Simulation summary

A C atom (bonded to 3 H and C) of intact adsorbed EtNH2 on bare NiAl(110) (coverage 1.08 per nm²) was studied in r2SCAN on r2SCAN+rVV10 geometries, where its C Bader charge (ground state) equals -0.03 e.
Within r2SCAN on r2SCAN+rVV10 geometries, a C atom (in C4H10N; bonded to 2 H, N and C; one of 2 alike) of the adsorbed product of the step SiH2(NEt2)2 → SiH2(NEt2)* + NEt2* on clean Ge(100)-p(2×2) with buckled dimers (coverage 0.78 × 10¹⁴ cm⁻²) (remark: the product may have lower forms) is found to have a C Bader charge (ground state) of 0.38 e, a q_Bader(C) with the core hole (hole charge included) of -0.73 e and a gain in QTAIM electron population of the adsorbate due to the core hole (exaggerates the charge transfer) of 0.20.
A C atom (in a molecule with no bond to the surface; bonded to 3 H and N; C-N 1.46 Å) of intact adsorbed Sn(NMe2)4 on α-cristobalite SiO2 (101) with a trimethylsiloxy grafting density of 2.4 nm⁻² and a surface OH density of 2.4 nm⁻² (coverage 0.61 × 10¹⁴ cm⁻²) was studied in r2SCAN on r2SCAN+rVV10 geometries (remark: one of several forms of this termination; at best metastable, as a reacted form is lower), where its C Bader charge (ground state) equals 0.37 e, its q_Bader(C) with the core hole (hole charge included) equals -0.77 e and its gain in QTAIM electron population of the adsorbate due to the core hole (exaggerates the charge transfer) equals 0.06.
A C atom (in C8H19N2Si; bonded to N and 3 C; one of 2 alike) of reacted SiH2(NHtBu)2 (split into C8H19N2Si (on N and Si), H (on Si) and 2 × H (on N)) on clean β-Si3N4(0001) surface (coverage 0.67 × 10¹⁴ cm⁻²) was studied in r2SCAN on r2SCAN+rVV10 geometries (remark: the surface is metastable, as it has a lower form; other products may be lower), where its C Bader charge (ground state) equals 0.45 e, its q_Bader(C) with the core hole (hole charge included) equals -0.68 e, its gain in QTAIM electron population of the adsorbate due to the core hole (exaggerates the charge transfer) equals 0.17 and its range of initial-state C 1s core-level shifts among like atoms (max − min) equals 0.22 eV.
A C atom (in C5H7O2; bonded to H and 2 C) of reacted acetylacetone (enol) (split into C5H7O2 (on Hf) and H (on O)) on hydroxylated (-111) surface of monoclinic HfO2 (2.3 terminal OH/nm², 2.3 bridging OH/nm², 2.3 H2O/nm²) (coverage 0.76 × 10¹⁴ cm⁻²) was studied in r2SCAN on r2SCAN+rVV10 geometries (remark: other products may be lower), where its C Bader charge (ground state) equals 0.03 e, its q_Bader(C) with the core hole (hole charge included) equals -1.26 e and its gain in QTAIM electron population of the adsorbate due to the core hole (exaggerates the charge transfer) equals 0.13.
Within r2SCAN on r2SCAN+rVV10 geometries, a C atom (bonded to 3 H and C) of intact adsorbed EtI on pristine cobalt (0001) substrate (coverage 1.19 × 10¹⁴ cm⁻²) (remark: at best metastable, as a reacted form is lower) is found to have a C Bader charge (ground state) of 0.03 e.
Within r2SCAN on r2SCAN+rVV10 geometries, a C atom (in C5HF6O2; bonded to O and 2 C; one of 2 alike) of reacted hexafluoroacetylacetone (enol) (split into C5HF6O2 (on In) and H (on O)) on hydroxylated (111)-oriented slab of bixbyite In2O3 with 3.4 bridged OH groups per nm² (coverage 0.56 × 10¹⁴ cm⁻²) (remark: other products may be lower; less sure, as electrons probably drifted into a level that the hole pulls down) is found to have a q_Bader(C) with the core hole (hole charge included) of -0.30 e and a gain in QTAIM electron population of the adsorbate due to the core hole (exaggerates the charge transfer) of 0.42.
A C atom (in C8H21N2Si; bonded to 3 H and C; one of 5 alike) of reacted SiH2(NHtBu)2 (split into C8H21N2Si (on Cu and O) and OH (with O from the slab, with no bond to the surface)) on bare (111) face of Cu2O (coverage 0.81 × 10¹⁴ cm⁻²) was studied in r2SCAN on r2SCAN+rVV10 geometries (remark: another termination may be more stable; the surface is metastable, as it has a lower form; includes a rearrangement of the slab; other products may be lower), where its C Bader charge (ground state) equals -0.02 e, its q_Bader(C) with the core hole (hole charge included) equals -1.12 e, its gain in QTAIM electron population of the adsorbate due to the core hole (exaggerates the charge transfer) equals 0.17 and its range of initial-state C 1s core-level shifts among like atoms (max − min) equals 0.36 eV.